DFT results

r²SCAN+rVV10 gives LiW$_{3}$Si$_{6}$ in P4/nmm a heat of formation of -0.25 eV atom⁻¹.
r²SCAN+U gives MnAu$_{2}$TeO$_{6}$ in C2 a bulk modulus of 89 GPa.
hybrid DFT (HSE06) gives TlPd$_{2}$GaSe$_{4}$ in P4/nmm a calculated direct band gap of 0.86 eV, a calculated SOC-corrected band gap of 0.63 eV, a theoretical density of 7.03 g/cm³ and an energy above the convex hull of competing phases of 51 meV/atom.
hybrid DFT (HSE06) predicts that Cd$_{2}$SiS$_{4}$ in I$\bar{4}$ has a calculated E$_{g}$ of 3.16 eV.
DFT (r2SCAN) gives W$_{2}$ReRh$_{3}$ in P2/c a r2SCAN electron-phonon resistivity at 300 K in the lowest-resistivity direction of 12.45 μΩ-cm, a r2SCAN electrical resistivity anisotropy ratio (max/min) of 1.28, a ρ$_{ph}$(77 K) from Ziman's formula with r2SCAN of 2.02 μΩ-cm, a phonon-limited temperature coefficient of resistivity α (r2SCAN, 300 K) of 0.365 % per K, a r2SCAN Drude scattering time τ at 300 K of 12.1 fs and a ħω_p (r²SCAN) of 5.34 eV.
r²SCANh gives AuAl$_{31}$As$_{31}$I in R3m a heat of formation of -0.61 eV atom⁻¹.
r²SCAN+rVV10 gives Li$_{3}$CuO$_{3}$ in P4$_{2}$/mnm an elastic shear modulus of 37 GPa and a Young's modulus of 98 GPa.
r²SCAN+D4 predicts that Pr$_{7}$O$_{8}$Te$_{2}$ in R$\bar{3}$m (remark: 4f moments left out; the magnetic order is undecided) has a largest atom-resolved magnetic moment of 0.08 μ_B, a volume magnetization μ$_{0M}$ of 0.01 T and a Fermi-level spin polarization magnitude of 1 %.